First-principles data

With r2SCAN, we obtain for a substitutional chlorine impurity (Cl_O) in amorphous In-Ga-Zn-O of composition In:Ga:Zn = 1:1:2 (O site originally coordinated by two Zn (1.94, 2.00 Å), one In (2.12 Å) and one Ga (2.14 Å)) (remark: a learned potential made the glass; not checked against measurements; one site in one model; includes a lasting rearrangement of the glass) a reaction energy of filling the O vacancy (negative if favourable) (from ½Cl2, charge 0 when empty and +1 when filled, Fermi level at the conduction band minimum) of -2.45 eV and a reaction energy of filling the O vacancy (negative if favourable) (from ½Cl2, charge +2 when empty and +1 when filled, Fermi level at the conduction band minimum) of -3.11 eV.

With LAK on r2SCAN geometries, we obtain for a Zn atom (neighbours O at 1.88, 1.94 and 1.96 Å; nearest metal Zn at 2.86 Å; 1.74 Å from the defect) at an O vacancy with one H 4.0 Å away (charge 0; as H on metal; the missing O was bonded to 4 Zn; the metals nearest to the vacant site are Zn at 1.7 Å, Zn at 1.9 Å, Zn at 2.0 Å, In at 2.5 Å and Zn at 3.2 Å) in amorphous In-Ga-Zn-O (In:Ga:Zn = 5:1:6) (remark: a learned potential made the glass; it may ionize in a larger cell; this form is never the stable one in HSE06) a net s spin on the atom (in its PAW sphere) of 0.028 electrons, a net p spin on the atom (in its PAW sphere) of 0.036 electrons and a net d spin on the atom (in its PAW sphere) of 0.011 electrons.

With LC-ωPBE-D3(BJ)/SMD//B3LYP-D4, we obtain for the Si-Si bond of Si(OH)F-Si on an edge of an H-terminated ten-atom silicon cluster (a (100) surface model), oxidized by H₂O₂ in the presence of HF in water (stepwise oxidation mechanism, with 3 additional explicit waters, etchant as a preformed complex at 1 M) (remark: this method missed its lab check; the change with temperature is unreliable) a log10 of the Eyring rate per bond in s⁻¹ (80 °C, 1 mol/L of preassociated etchant) of 0.0.

With r2SCAN+rVV10, we obtain for a surface O atom (bonded to Ta, and to Zr of the adsorbate; 0.4 Å below the adsorbate-free surface's top heavy atom) beside the adsorbed product of the step O-H* + ZrCp(NMe2)3 → O-Zr(C5H5)(NMe2)2* + HNMe2 on OH-terminated amorphous Ta₂O₅ (4.7 OH nm⁻²) (areal coverage of 0.79 per square nanometer) (remark: one small patch, and a learned potential made the glass; the surface is metastable, as it has a lower form; the product may have lower forms) a bond length O-Ta of 1.83 Å and a bond length O-Zr (to the adsorbate) of 2.07 Å.